Relaxed structures from a DFT study of an ordered monolayer of the thiol C18H38S (R-SH → RS* + ½ H2, R = octadecyl) on bare Ru(0001)

They can include metastable forms, forms that only their symmetry keeps from distorting, and reference structures, such as a clean host or a free molecule. Many lattices were held, and may come from another functional. Learned potentials proposed many of the starting structures, and made any amorphous part.

A slab (18 C, 37 H, 12 Ru and 1 S atoms), relaxed in rev-vdW-DF2 with the first 6 atoms held:
68
Lattice="-4.0455 -2.3357 0 0 -4.6713 0 0 0 48" pbc="T T F"
Ru -2.697 -3.114 1
Ru 0 -3.114 1
Ru -1.349 -0.779 1
Ru -1.349 -3.893 3.126
Ru -2.697 -1.557 3.126
Ru 0 -1.557 3.126
Ru -1.346 -5.446 5.245
Ru -4.041 -5.445 5.265
Ru -2.696 -3.11 5.264
Ru -2.702 -6.229 7.348
Ru -4.034 -3.891 7.348
Ru -1.345 -3.907 7.324
S -1.355 -5.425 9.082
C -1.409 -4.577 10.727
H -2.307 -3.937 10.682
H -0.517 -3.926 10.735
H -2.319 -1.533 11.82
H -0.547 -1.526 11.869
C -1.437 -0.868 11.902
C -1.476 -4.779 13.227
H -2.364 -4.116 13.241
H -0.598 -4.104 13.285
H -2.382 -1.682 14.41
H -0.614 -1.677 14.446
C -1.5 -1.012 14.457
C -1.529 -4.891 15.761
H -2.413 -4.223 15.764
H -0.647 -4.22 15.8
H -2.435 -1.767 16.976
H -0.667 -1.762 17.013
C -1.553 -1.096 17.011
C -1.583 -4.956 18.304
H -2.468 -4.289 18.297
H -0.701 -4.285 18.335
H -2.49 -1.818 19.534
H -0.723 -1.813 19.575
C -1.609 -1.146 19.564
C -1.641 -4.995 20.85
H -2.526 -4.327 20.836
H -0.76 -4.324 20.878
H -2.553 -1.846 22.091
H -0.786 -1.843 22.134
C -1.671 -1.175 22.118
C -1.703 -5.015 23.399
H -2.588 -4.347 23.38
H -0.821 -4.344 23.423
H -2.616 -1.857 24.65
H -0.849 -1.858 24.689
C -1.733 -1.188 24.671
C -1.76 -5.022 25.949
H -2.645 -4.354 25.931
H -0.878 -4.351 25.966
H -2.666 -1.858 27.212
H -0.899 -1.86 27.24
C -1.782 -1.189 27.225
C -1.801 -5.019 28.5
H -2.685 -4.35 28.484
H -0.919 -4.348 28.509
H -0.936 -1.852 29.794
H -2.702 -1.848 29.775
C -1.818 -1.18 29.781
H -2.71 -4.335 31.034
H -0.946 -4.336 31.05
C -1.829 -5.004 31.052
C -1.84 -1.168 32.332
H -2.732 -1.817 32.374
H -0.954 -1.822 32.387
H -1.845 -5.204 33.231

A slab (18 C, 37 H, 12 Ru and 1 S atoms), relaxed in rev-vdW-DF2 with the first 6 atoms held:
68
Lattice="-4.0455 -2.3357 0 0 -4.6713 0 0 0 48" pbc="T T F"
Ru -2.697 -3.114 1
Ru 0 -3.114 1
Ru -1.349 -0.779 1
Ru -1.349 -3.893 3.126
Ru -2.697 -1.557 3.126
Ru 0 -1.557 3.126
Ru -1.356 -5.447 5.247
Ru -2.704 -3.114 5.267
Ru -0.005 -3.11 5.267
Ru -2.697 -6.224 7.339
Ru -4.044 -3.895 7.349
Ru -1.353 -3.895 7.337
S -1.422 -5.404 9.09
H -3.009 -4.56 10.637
C -2.028 -5.038 10.805
H -0.916 -3.213 11.029
H -2.18 -1.342 11.295
C -1.082 -4.15 11.592
H -0.096 -4.643 11.677
H -2.62 -3.358 12.889
C -1.637 -3.857 12.989
H -0.54 -2.031 13.394
H -1.841 -4.815 13.505
C -0.733 -3.007 13.878
H -3.792 -5.835 13.978
H -2.32 -2.294 15.158
C -1.339 -2.795 15.265
H -1.559 -3.784 15.711
H -0.277 -0.99 15.839
C -0.475 -2.001 16.243
H -3.532 -4.825 16.343
H -2.112 -1.394 17.519
C -1.129 -1.896 17.621
H -1.357 -2.917 17.985
H -0.106 -0.129 18.363
C -0.303 -1.171 18.682
H -3.356 -3.989 18.771
H -1.981 -5.356 19.959
C -0.992 -1.178 20.047
H -1.21 -2.226 20.331
H -0.01 -4.125 20.93
C -0.199 -0.517 21.175
H -3.246 -3.327 21.251
H -1.909 -4.814 22.446
C -0.913 -0.622 22.523
H -1.114 -1.69 22.74
H -4.02 -5.941 23.512
C -0.148 -4.684 23.697
H -3.188 -2.809 23.762
C -0.876 -4.868 25.029
H -1.879 -4.402 24.966
H -1.059 -1.277 25.194
H -4.008 -5.548 26.092
C -0.13 -4.298 26.236
H -3.166 -2.417 26.293
H -1.873 -4.074 27.499
C -0.866 -4.534 27.555
H -1.041 -0.949 27.684
H -4.008 -5.24 28.665
C -0.13 -3.994 28.781
H -3.166 -2.113 28.833
H -1.876 -3.795 30.038
C -0.872 -4.258 30.091
H -1.05 -0.674 30.193
H -4.006 -4.987 31.257
C -0.13 -3.74 31.322
H -3.187 -1.884 31.421
H -0.692 -3.937 32.248

A slab (18 C, 37 H, 12 Ru and 1 S atoms), relaxed in rev-vdW-DF2 with the first 6 atoms held:
68
Lattice="-4.0455 -2.3357 0 0 -4.6713 0 0 0 48" pbc="T T F"
Ru -2.697 -3.114 1
Ru 0 -3.114 1
Ru -1.349 -0.779 1
Ru -1.349 -3.893 3.126
Ru -2.697 -1.557 3.126
Ru 0 -1.557 3.126
Ru -1.348 -0.779 5.248
Ru -2.696 -3.117 5.269
Ru -0.002 -3.114 5.268
Ru -2.68 -1.548 7.327
Ru -4.039 -3.897 7.353
Ru -1.347 -3.887 7.353
S -1.377 -0.795 9.098
H -3.112 -5.414 10.737
C -2.107 -5.87 10.76
H -2.222 -2.296 10.753
C -1.272 -5.38 11.933
H -1.14 -4.283 11.866
H -0.257 -1.148 11.878
C -1.926 -5.746 13.27
H -2.946 -5.315 13.307
H -2.063 -2.173 13.319
C -1.136 -5.28 14.494
H -1.004 -4.18 14.452
H -0.115 -1.037 14.462
C -1.812 -5.663 15.812
H -2.834 -5.234 15.834
H -1.95 -2.091 15.844
H -0.911 -4.114 17.03
H -0.029 -0.974 17.045
C -1.05 -5.214 17.059
C -1.75 -5.603 18.362
H -2.767 -5.162 18.375
H -1.9 -2.03 18.383
C -0.996 -5.174 19.621
H -0.833 -4.077 19.598
H -4.03 -3.292 19.617
C -1.717 -5.552 20.916
H -2.723 -5.088 20.923
H -1.892 -1.975 20.932
C -0.963 -5.143 22.182
H -0.768 -4.052 22.16
H -4.01 -3.29 22.187
C -1.708 -5.498 23.47
H -2.682 -4.969 23.482
H -1.953 -1.907 23.47
C -0.931 -5.163 24.744
H -0.593 -4.108 24.708
H -0.007 -1.102 24.774
C -1.74 -5.388 26.024
H -2.244 -1.701 25.975
H -2.55 -4.635 26.069
H -0.226 -4.443 27.254
C -0.906 -0.644 27.306
H -0.253 -1.537 27.363
H -2.573 -5.949 28.54
C -1.746 -5.214 28.582
H -2.228 -4.218 28.616
H -0.57 -1.806 29.891
C -0.949 -0.765 29.868
H -0.051 -0.118 29.863
H -2.684 -5.766 31.114
C -1.759 -5.158 31.135
H -2.092 -4.103 31.126
C -0.99 -0.773 32.425
H -0.653 -1.822 32.463
H -0.094 -0.134 32.504
H -1.61 -5.258 33.316

A slab (36 C, 74 H, 28 Ru and 2 S atoms), relaxed in rev-vdW-DF2 with the first 14 atoms held:
140
Lattice="-9.4395 2.3357 0 0 -4.6713 0 0 0 48" pbc="T T F"
Ru -5.394 -3.114 1
Ru -2.697 -3.114 1
Ru 0 -3.114 1
Ru -6.742 -0.779 1
Ru -4.045 -0.779 1
Ru -1.349 -0.779 1
Ru -8.091 1.557 1
Ru -1.349 -3.893 3.126
Ru -8.091 -1.557 3.126
Ru -5.394 -1.557 3.126
Ru -2.697 -1.557 3.126
Ru 0 -1.557 3.126
Ru -6.742 0.779 3.126
Ru -4.045 0.779 3.126
Ru -2.691 -3.114 5.246
Ru -6.742 -0.784 5.248
Ru -5.391 -3.117 5.282
Ru 0 -3.119 5.273
Ru -4.039 -0.779 5.261
Ru -1.341 -0.775 5.274
Ru -8.086 1.555 5.277
Ru -5.393 -1.561 7.346
Ru -2.693 -1.559 7.338
Ru -9.432 0.811 7.319
Ru -4.034 0.771 7.349
Ru -1.296 -3.921 7.385
Ru -8.107 -1.575 7.361
Ru -6.747 0.785 7.36
S -2.705 -3.084 9.064
S -6.745 -0.871 9.107
H -8.2 -2.122 10.548
H -1.677 -0.841 10.651
C -2.881 -2.613 10.85
C -7.229 -1.645 10.75
H -6.474 -2.428 10.926
H -3.853 -2.09 10.9
H -0.777 -2.271 11.168
C -1.731 -1.729 11.309
H -2.944 -3.553 11.426
H -7.903 0.24 11.535
H -5.386 0.351 11.649
C -7.312 -0.631 11.876
C -5.97 -0.162 12.438
H -0.723 -4.163 12.632
H -7.893 -1.086 12.7
H -5.373 -1.045 12.74
C -1.889 -1.308 12.775
H -2.86 -0.793 12.909
H -9.231 1.426 13.129
C -0.763 -0.398 13.268
H -6.726 1.658 13.332
H -1.934 -2.209 13.418
C -6.172 0.753 13.648
H -4.219 -2.973 13.656
H -6.83 0.241 14.376
C -4.89 1.174 14.363
H -9.196 -0.505 14.618
C -0.918 0.009 14.735
H -4.34 0.271 14.694
H -1.891 -4.153 14.876
H -8.261 -1.928 15.097
H -5.701 -1.691 15.234
C -9.235 -1.421 15.241
H -0.959 -0.902 15.364
C -5.168 -2.601 15.571
H -3.212 -1.68 15.662
H -5.866 -3.121 16.257
C -3.915 -2.195 16.344
H -8.211 0.791 16.574
H -3.388 -3.105 16.693
C -9.383 -1.022 16.709
H -0.915 -2.846 16.856
H -7.284 -0.632 17.063
H -4.74 -0.383 17.192
C -8.255 -0.118 17.205
H -9.423 -1.934 17.336
C -4.214 -1.293 17.542
H -2.257 -0.375 17.643
H -4.92 -1.808 18.222
C -2.965 -0.886 18.323
H -7.231 -2.569 18.536
H -2.442 -1.796 18.677
C -8.404 0.29 18.671
H -9.375 0.803 18.813
H -6.306 0.679 19.03
H -3.789 0.929 19.165
C -7.277 1.194 19.168
H -8.448 -0.619 19.302
C -3.263 0.02 19.518
H -1.307 -3.731 19.612
H -3.969 -0.491 20.201
C -2.013 0.429 20.295
H -6.259 -1.255 20.507
H -1.487 -0.481 20.647
C -7.431 1.602 20.633
H -8.404 -2.556 20.77
H -5.335 -2.679 21.002
H -2.837 -2.429 21.141
C -6.307 -2.165 21.137
H -7.478 0.693 21.263
C -2.307 -3.337 21.491
H -0.354 -2.411 21.575
H -3.008 -3.85 22.177
C -1.053 -2.927 22.262
H -5.288 0.048 22.494
H -0.523 -3.836 22.607
C -6.469 -1.762 22.602
H -7.441 -1.248 22.735
H -4.375 -1.382 22.993
H -1.875 -1.117 23.121
C -5.346 -0.864 23.12
H -6.522 -2.675 23.228
C -1.341 -2.026 23.463
H -8.829 1.239 23.532
H -2.035 -2.544 24.152
C -0.08 -1.618 24.223
H -4.313 -3.343 24.502
C -5.521 -0.465 24.585
H -8.983 -0.193 24.554
H -6.488 0.061 24.707
H -3.429 -0.115 25.01
H -0.894 0.182 25.11
C -4.395 0.415 25.123
H -5.594 -1.379 25.206
C -0.35 -0.727 25.435
H -7.85 -2.118 25.475
H -1.031 -1.251 26.134
C -8.516 2.018 26.176
H -3.297 -2.096 26.533
H -7.968 1.107 26.48
C -4.584 0.816 26.588
H -5.532 -3.297 26.691
H -2.478 -3.576 27.082
C -3.427 -3.016 27.127
H -9.327 -0.864 27.128
H -4.701 -0.097 27.202
C -8.782 -1.783 27.403
H -7.845 -1.481 27.898
H -9.395 -2.321 28.145
H -3.59 -2.718 28.175

A slab (36 C, 74 H, 28 Ru and 2 S atoms), relaxed in rev-vdW-DF2 with the first 14 atoms held:
140
Lattice="-9.4395 2.3357 0 0 -4.6713 0 0 0 48" pbc="T T F"
Ru -5.394 -3.114 1
Ru -2.697 -3.114 1
Ru 0 -3.114 1
Ru -6.742 -0.779 1
Ru -4.045 -0.779 1
Ru -1.349 -0.779 1
Ru -8.091 1.557 1
Ru -1.349 -3.893 3.126
Ru -8.091 -1.557 3.126
Ru -5.394 -1.557 3.126
Ru -2.697 -1.557 3.126
Ru 0 -1.557 3.126
Ru -6.742 0.779 3.126
Ru -4.045 0.779 3.126
Ru -2.699 -3.121 5.247
Ru -9.43 -0.769 5.25
Ru -5.392 -3.126 5.275
Ru -6.743 -0.781 5.264
Ru -4.047 -0.776 5.293
Ru -1.336 -0.78 5.276
Ru -8.082 1.557 5.268
Ru -1.332 -3.901 7.33
Ru -5.407 -1.526 7.316
Ru -9.423 0.77 7.329
Ru -8.102 -1.567 7.362
Ru -2.683 -1.554 7.359
Ru -6.731 0.792 7.388
Ru -4.064 0.751 7.384
S -2.662 -3.207 9.098
S -7.583 -2.791 9.311
H -5.489 -1.537 9.685
C -6.322 -1.883 10.338
H -1.792 -0.29 10.448
H -0.187 -2.938 10.588
C -2.097 -3.938 10.72
H -6.842 -0.98 10.701
H -5.296 1.037 11.059
C -0.961 -3.148 11.351
H -2.985 0.691 11.37
C -5.791 -2.738 11.478
H -1.339 -2.172 11.706
H -3.957 -1.621 11.731
H -6.638 1.572 12.093
H -9.271 2.186 12.123
C -4.813 -1.948 12.355
C -0.342 -3.924 12.522
H -5.308 -1.021 12.704
H -7.993 -0.374 12.693
H -1.147 -4.292 13.189
H -3.8 -3.655 13.237
C -8.799 -0.757 13.349
C -4.295 -2.723 13.568
H -9.321 0.136 13.746
H -2.508 -1.521 13.776
H -7.625 -2.41 14.118
H -5.151 -3.044 14.192
C -3.321 -1.909 14.422
C -8.185 -1.539 14.512
H -3.843 -1.017 14.821
H -6.455 -0.264 14.775
H -8.998 -1.96 15.135
H -2.136 -3.558 15.176
C -7.264 -0.697 15.396
C -2.704 -2.696 15.579
H -1.007 -1.378 15.835
H -7.833 0.165 15.798
H -3.512 -3.13 16.201
H -6.05 -2.323 16.155
C -1.788 -1.85 16.465
C -6.644 -1.479 16.555
H -2.37 -1.015 16.902
H -4.98 -0.128 16.852
H -0.507 -3.458 17.147
H -7.451 -1.939 17.16
C -5.76 -0.623 17.464
C -1.117 -2.645 17.586
H -6.365 0.195 17.903
H -8.909 1.06 17.89
H -4.471 -2.225 18.142
H -1.895 -3.147 18.195
C -0.241 -1.787 18.5
C -5.089 -1.419 18.584
H -0.855 -0.981 18.947
H -3.455 -0.036 18.899
H -5.865 -1.931 19.187
H -8.374 -1.046 19.165
C -4.22 -0.562 19.505
C -8.997 -0.247 19.612
H -7.366 1.138 19.933
H -4.84 0.233 19.964
H -2.899 -2.155 20.146
H -0.329 -3.104 20.215
C -8.135 0.614 20.535
C -3.525 -1.365 20.606
H -1.897 0.023 20.932
H -8.76 1.41 20.985
H -4.289 -1.898 21.207
H -6.822 -0.978 21.197
C -2.662 -0.509 21.533
C -7.449 -0.182 21.646
H -3.288 0.281 21.993
H -5.823 1.209 21.976
H -1.346 -2.107 22.175
H -8.219 -0.708 22.246
C -1.969 -1.314 22.633
C -6.591 0.677 22.575
H -0.335 0.067 22.965
H -7.219 1.467 23.031
H -2.736 -1.843 23.234
H -5.28 -0.922 23.224
C -1.105 -0.461 23.563
C -5.903 -0.126 23.679
H -4.26 -3.428 24.012
H -1.728 0.332 24.02
H -9.235 0.274 24.207
H -6.672 -0.652 24.278
C -5.038 0.725 24.609
C -0.422 -1.272 24.665
H -8.23 -2.23 25.022
H -5.656 -3.145 25.057
H -1.195 -1.805 25.254
H -3.766 -0.898 25.269
C -9.006 1.908 25.609
C -4.367 -0.083 25.72
H -2.696 -3.42 26.026
H -0.192 -4.309 26.069
H -7.699 0.309 26.246
H -5.146 -0.582 26.329
C -3.476 0.755 26.637
C -8.329 1.09 26.71
H -4.076 -3.102 27.082
H -6.69 -2.195 27.103
H -2.18 -0.862 27.324
H -9.103 0.551 27.288
C -7.482 -2.73 27.655
C -2.814 -0.064 27.745
H -8.097 -1.97 28.165
H -2.18 -4.107 28.391
H -3.571 -0.547 28.386
H -6.994 1.328 28.428

A slab (36 C, 74 H, 28 Ru and 2 S atoms), relaxed in rev-vdW-DF2 with the first 14 atoms held:
140
Lattice="-9.4395 2.3357 0 0 -4.6713 0 0 0 48" pbc="T T F"
Ru -5.394 -3.114 1
Ru -2.697 -3.114 1
Ru 0 -3.114 1
Ru -6.742 -0.779 1
Ru -4.045 -0.779 1
Ru -1.349 -0.779 1
Ru -8.091 1.557 1
Ru -1.349 -3.893 3.126
Ru -8.091 -1.557 3.126
Ru -5.394 -1.557 3.126
Ru -2.697 -1.557 3.126
Ru 0 -1.557 3.126
Ru -6.742 0.779 3.126
Ru -4.045 0.779 3.126
Ru -1.35 -0.789 5.25
Ru -5.399 -3.111 5.269
Ru -2.701 -3.112 5.29
Ru -9.436 -0.784 5.282
Ru -6.743 -0.781 5.259
Ru -4.049 -0.778 5.258
Ru -8.089 1.549 5.258
Ru -1.351 -3.897 7.349
Ru -8.089 -1.521 7.313
Ru -4.065 0.774 7.325
Ru -5.397 -1.574 7.362
Ru -2.704 -1.574 7.362
Ru -9.422 0.757 7.355
Ru -6.754 0.8 7.37
S -1.308 -0.994 9.15
S -6.261 -2.598 9.317
H -4.431 0.455 9.559
C -4.831 -3.389 10.198
H -4.052 -2.618 10.29
H -1.84 -2.944 10.421
H -8.765 -0.619 10.39
C -1.263 -2.045 10.695
C -9.319 -0.097 11.193
H -6.123 0.066 11.433
H -1.817 -1.472 11.455
H -3.919 -0.976 11.535
C -5.237 0.717 11.549
H -8.732 0.804 11.452
H -0.616 -4.247 12.1
H -3.148 0.518 12.079
H -5.529 -3.122 12.219
C -4.081 -0.076 12.156
C -0.054 -3.346 12.416
H -7.549 -1.967 12.377
C -8.203 -1.45 13.106
H -0.697 -2.838 13.161
H -7.643 -0.558 13.446
H -3.072 -2.274 13.51
C -4.287 -0.491 13.608
H -5.241 -1.042 13.71
H -9.025 1.405 13.948
H -2.181 -0.818 13.978
C -3.14 -1.355 14.126
H -4.383 0.413 14.241
C -8.489 -2.364 14.302
H -6.54 1.367 14.403
H -9.189 -1.85 14.99
C -7.247 -2.793 15.085
H -2.092 -3.548 15.454
H -6.717 -1.892 15.452
C -3.276 -1.745 15.594
H -4.241 -2.264 15.75
H -1.171 -2.115 15.93
H -8.085 0.057 15.904
C -2.137 -2.636 16.082
H -3.319 -0.83 16.216
C -7.559 0.961 16.269
H -5.606 0.035 16.374
H -8.27 1.47 16.95
C -6.316 0.542 17.056
H -5.792 -3.223 17.418
H -1.105 -0.178 17.41
C -2.276 -3.037 17.548
H -3.246 -3.55 17.697
H -0.176 -3.425 17.896
H -7.137 -1.282 17.888
C -1.147 -3.939 18.04
H -2.316 -2.125 18.175
C -6.614 -0.373 18.245
H -4.655 -1.291 18.333
H -7.32 0.133 18.932
C -5.36 -0.783 19.02
H -0.132 -1.486 19.378
H -4.834 0.127 19.371
C -1.3 -4.342 19.504
H -2.273 -0.181 19.644
H -6.169 -2.604 19.867
H -8.644 -2.399 19.871
C -0.178 -0.575 20.007
H -1.345 -3.431 20.132
C -5.645 -1.692 20.216
H -3.684 -2.606 20.302
H -6.349 -1.184 20.903
C -4.388 -2.095 20.987
H -3.863 -1.183 21.334
H -8.611 -0.457 21.355
C -0.341 -0.977 21.472
H -1.314 -1.489 21.606
H -5.188 0.755 21.843
H -7.685 0.968 21.842
C -8.658 0.456 21.98
H -0.39 -0.066 22.098
C -4.673 -2.998 22.188
H -2.708 -3.903 22.304
H -5.386 -2.489 22.866
C -3.42 -3.386 22.976
H -2.904 -2.467 23.316
H -7.647 -1.756 23.332
C -8.817 0.057 23.447
H -0.348 -2.794 23.585
H -4.224 -0.527 23.843
H -6.719 -0.325 23.792
C -7.687 -0.838 23.951
H -8.867 0.97 24.072
C -3.718 0.397 24.185
H -1.76 -0.516 24.348
H -4.443 0.911 24.845
C -2.477 0.024 24.996
H -1.959 -3.724 25.319
H -6.641 1.639 25.3
C -7.816 -1.226 25.424
H -8.779 -1.748 25.587
H -5.71 -1.589 25.714
C -6.667 -2.109 25.909
H -3.301 -1.759 25.902
H -7.859 -0.309 26.043
C -2.792 -0.831 26.225
H -0.816 -1.737 26.427
H -3.518 -0.294 26.865
C -1.548 -1.185 27.041
C -6.759 -2.469 27.391
H -1.049 -0.276 27.416
H -7.695 1.662 27.612
H -5.92 -3.11 27.706
H -1.797 -1.814 27.911
H -6.743 -1.564 28.019

A slab (18 C, 37 H, 16 Ru and 1 S atoms), relaxed in rev-vdW-DF2 with the first 8 atoms held:
72
Lattice="2.697 4.6713 0 -2.697 4.6713 0 0 0 48" pbc="T T F"
Ru 0 1.557 1
Ru -1.348 3.893 1
Ru 1.348 3.893 1
Ru 0 6.228 1
Ru 0 3.114 3.126
Ru -1.349 5.45 3.126
Ru 1.348 5.45 3.126
Ru 0 7.786 3.126
Ru 0.001 1.558 5.259
Ru -1.354 3.882 5.265
Ru 1.343 3.897 5.274
Ru 0.004 6.239 5.264
Ru -1.361 5.457 7.302
Ru 0.017 7.772 7.321
Ru -0.009 3.135 7.379
Ru 1.328 5.451 7.372
S 0.711 4.276 9.318
H -1.489 5.398 9.622
C -0.64 5.104 10.286
H 0.136 7.108 10.311
H -1.027 4.324 10.966
C -0.112 6.313 11.042
H 0.602 2.335 11.563
H 0.835 6.052 11.552
H 2.149 4.236 12
C -1.125 6.829 12.067
H -1.309 6.043 12.826
C -0.673 8.113 12.761
H 0.329 7.957 13.21
H 0.044 4.034 13.4
C 1.053 3.912 13.844
H 1.533 6.022 13.758
C 1.467 5.22 14.517
H 0.949 3.121 14.612
H -0.207 0.441 14.93
H -0.513 5.721 15.233
H -1.794 3.108 15.494
C 0.518 5.654 15.634
C 0.9 6.99 16.271
H 0.486 4.869 16.415
H -0.755 2.263 16.644
H -1.068 7.451 17.048
H -2.362 4.867 17.249
C -0.022 7.409 17.415
C -2.345 4.085 18.033
H -0.012 6.628 18.201
H -1.296 4.044 18.391
H 1.089 4.539 18.831
H -0.208 1.961 19.009
C 2.139 4.502 19.187
C -0.184 1.183 19.797
H -0.535 8.395 19.975
H -1.831 5.818 20.152
H 0.554 6.306 20.599
H -0.748 3.732 20.776
C 1.604 6.271 20.953
C -0.72 2.952 21.562
H 1.63 5.493 21.74
H 0.331 2.917 21.913
H 0.02 8.071 22.37
H -1.288 5.498 22.554
C -1.626 3.365 22.722
C -1.253 4.714 23.335
H 1.099 7.256 23.506
H -0.2 4.681 23.68
H 2.194 5.158 24.162
H 0.902 2.6 24.354
C -2.149 5.123 24.505
C 0.939 1.799 25.111
H -2.111 4.337 25.283
H -0.729 6.442 25.507
H 0.27 2.087 25.937

A slab (18 C, 37 H, 16 Ru and 1 S atoms), relaxed in rev-vdW-DF2 with the first 8 atoms held:
72
Lattice="-5.394 0 0 0 -4.6713 0 0 0 48" pbc="T T F"
Ru -2.697 -3.114 1
Ru 0 -3.114 1
Ru -4.045 -0.779 1
Ru -1.349 -0.779 1
Ru -4.045 -3.893 3.126
Ru -1.349 -3.893 3.126
Ru -2.697 -1.557 3.126
Ru 0 -1.557 3.126
Ru -4.044 -0.779 5.242
Ru -2.693 -3.118 5.263
Ru 0 -3.108 5.267
Ru -1.346 -0.782 5.283
Ru -4.045 -3.905 7.334
Ru -1.35 -3.864 7.316
Ru -2.67 -1.582 7.373
Ru -0.021 -1.584 7.369
S -3.98 -0.738 9.09
H -2.517 -4.284 10.587
C -3.523 -0.035 10.754
H -4.236 -3.883 10.916
H -0.043 -2.043 11.41
H -2.925 -1.927 11.595
C -3.554 -1.061 11.872
C -4.96 -1.521 12.263
H -0.197 -0.632 12.462
H -3.067 -0.605 12.758
H -1.446 -3.416 13.151
H -4.317 -3.311 13.302
C -4.945 -2.421 13.499
C -0.934 -2.87 13.97
H -1.561 -1.981 14.175
H -4.441 -1.885 14.328
H -2.794 -0.049 14.934
H -0.268 -4.649 15.01
C -0.879 -3.75 15.219
C -2.253 -4.176 15.734
H -2.863 -3.277 15.948
H -0.342 -3.207 16.022
H -4.094 -1.364 16.689
H -1.571 -1.28 16.769
C -2.186 -0.384 16.982
C -3.56 -0.818 17.493
H -4.175 -4.594 17.704
H -1.651 -4.511 17.785
H -0.004 -2.682 18.447
H -2.874 -2.59 18.532
C -3.493 -1.696 18.741
C -4.866 -2.134 19.25
H -0.09 -1.239 19.459
H -2.962 -1.148 19.545
H -1.307 -4.001 20.213
H -4.179 -3.902 20.295
C -4.799 -3.008 20.502
C -0.777 -3.446 21.013
H -1.398 -2.551 21.215
H -4.268 -2.457 21.304
H -2.602 -0.65 21.981
H -0.086 -0.532 22.074
C -0.711 -4.311 22.271
C -2.085 -0.079 22.777
H -2.712 -3.856 22.958
H -0.188 -3.751 23.072
H -3.915 -1.942 23.748
H -1.407 -1.822 23.874
C -2.033 -0.925 24.05
C -3.414 -1.357 24.544
H -4.043 -0.461 24.698
H -1.519 -0.354 24.85
H -2.747 -3.083 25.701
C -3.364 -2.178 25.831
H -4.369 -2.499 26.149
H -2.923 -1.594 26.655

A slab (18 C, 37 H, 16 Ru and 1 S atoms), relaxed in rev-vdW-DF2 with the first 8 atoms held:
72
Lattice="2.697 4.6713 0 -2.697 4.6713 0 0 0 48" pbc="T T F"
Ru 0 1.557 1
Ru -1.348 3.893 1
Ru 1.348 3.893 1
Ru 0 6.228 1
Ru 0 3.114 3.126
Ru -1.349 5.45 3.126
Ru 1.348 5.45 3.126
Ru 0 7.786 3.126
Ru 0.002 1.553 5.283
Ru -1.349 3.894 5.283
Ru 1.351 3.893 5.253
Ru 0.009 6.232 5.255
Ru 0.006 3.115 7.302
Ru -1.366 5.435 7.355
Ru 1.368 5.437 7.359
Ru -0.003 7.801 7.353
S 0.096 6.282 9.094
H -1.086 2.858 10.448
C 0.817 6.819 10.728
H 1.89 3.522 11.076
H 1.271 5.912 11.161
H -1.779 5.924 11.475
C -0.229 7.434 11.639
C -1.173 6.407 12.265
H 0.303 7.979 12.443
H -0.568 5.601 12.726
H -0.009 3.143 12.866
C 0.617 2.353 13.327
H 1.769 5.502 13.293
C -0.281 1.339 14.033
H 1.247 2.869 14.079
H -2.346 5.214 14.475
H 0.937 7.449 14.693
H -0.033 5.148 15.034
C 1.545 6.628 15.125
C 0.618 5.617 15.798
H -0.504 2.432 15.887
H 1.224 4.793 16.223
H -0.85 7.056 16.477
H -1.84 4.758 16.793
C -0.25 6.225 16.9
C -1.185 5.213 17.562
H 0.401 6.684 17.669
H -0.585 4.378 17.976
H 0.052 1.98 18.259
H 1.754 4.352 18.563
C 0.65 1.144 18.672
C 2.412 4.802 19.332
H -1.391 6.266 19.442
H 0.314 8.636 19.742
H 0.954 6.238 20.038
H -0.032 3.931 20.338
C 1.554 5.401 20.448
C 0.622 4.385 21.108
H -0.484 1.179 21.216
H 1.226 3.552 21.521
H -0.85 5.808 21.806
H -1.8 3.486 22.117
C -0.24 4.981 22.221
C -1.159 3.958 22.887
H 0.413 5.443 22.986
H -0.546 3.139 23.312
H 0.035 0.689 23.569
H -0.889 7.706 23.858
C -2.044 4.543 23.989
C -0.259 8.172 24.638
H -1.41 5.01 24.766
H 0.364 7.356 25.052
H 0.92 4.894 25.353
C 1.551 4.077 25.74
H 0.882 3.312 26.167
H 2.157 4.49 26.563
